## NbMo (space group Cmmm), (100) surface, 4.8 Å film
DFT-PBE results
work function φ: 3.63 eV

## (110)-oriented ordered Hf0.5Ti0.5C surface (space group No. 123), d_slab = 6.7 Å
rev-vdW-DF2 results
work function φ: 4.32 eV

## (11-20)-oriented ordered FeSe0.5Te0.5 surface (space group No. 187), d_slab = 7.8 Å
DFT-PBEsol results
work function φ: 4.48 eV

## ReMoS4 (space group No. 12), 2D slab, layer count 2
r2SCAN+rVV10 results
work function φ: 4.53 eV

## GaAl, (10-10) film, about 8 Å thick ({211} on the underlying cubic axes)
DFT-PBEsol results
work function φ: 4.15 eV

## Si4C (space group I-4m2), (100) surface, 5.3 Å film
DFT-r2SCAN results
remark: doubtful: the cells may differ in a second way, such as a distortion that only some of them made, so their differences needn't come from the stated change
work function φ: 5.19 eV

## (100)-oriented ordered PdGe0.5Si0.5 surface (space group No. 31), d_slab = 3.4 Å
DFT-PBE results
work function φ: 4.86 eV

## (11-20)-oriented NiCoVSi3 surface (space group No. 160), d_slab = 7.6 Å
DFT-PBEsol results
work function φ: 4.72 eV

## (10-10)-oriented α-hafnium surface, d_slab = 8.2 Å
DFT-PBE results
work function φ: 3.87 eV
observed: Hf (hcp, P63/mmc): work function 3.9 eV (photoemission)

## MoRu (space group P-6m2), (11-20) surface, 12.3 Å film
DFT-PBEsol results
work function φ: 4.27 eV

## NbSSe (space group No. 160), 2D slab, layer count 3
DFT-PBE results
remark: doubtful
work function φ: 5.64 eV

## (001)-oriented CuAl2 surface (space group No. 10), d_slab = 13.1 Å
r2SCAN+rVV10 results
work function φ: 4.31 eV